- NiAg (space group R-3m, no. 166): PBE E_f 0.31 eV per atom
- Re4S5Te3 (space group Pm): LDA density of states within about 0.4 eV of the Fermi energy 0.339 states/eV per atom
- L12 FeNi3 (space group Pm-3m): PBEsol density of states within about 0.2 eV of the Fermi energy 0.747 states/eV per atom, average Fermi velocity 3.181 10⁵ m/s, spin polarization around the Fermi energy -60.09 %, VRH shear modulus G 108.1 GPa, Young's modulus E in the Hill approximation 279.3 GPa, elastic stiffness c11 312.6 GPa; vs measured: C11 246 GPa (298 K)
- Mg2PbSn2S5 (space group I4/mmm, no. 139), +2% biaxial strain in the (001) plane: PBE unit cell dimension a 4.139 Å, c lattice constant 27.82 Å, ρ_calc 4.555 g cm⁻³, avg. NN distance r_NN 2.635 Å, minimum distance from Mg to its nearest neighbors 2.486 Å, longest Mg–neighbour distance in the first coordination sphere 2.928 Å
- Sn3Ge5 (space group P3m1, no. 156), +1% biaxial strain in the (0001) plane: vdW-DF-cx volume per atom 28.2 Å3/atom
- CuAlO2 (space group P4/mmm): LDA+U (remark: doubtful) density of states within about 0.2 eV of the Fermi energy 0.107 states/eV per atom
- rock salt aluminum antimonide: LDA density of states within about 0.4 eV of the Fermi energy 0.543 states/eV per atom
- InSb3Se6 (space group R3m, no. 160): r²SCAN (remark: doubtful: the gap is so narrow that the bands may be inverted) electron effective mass 0.17 m₀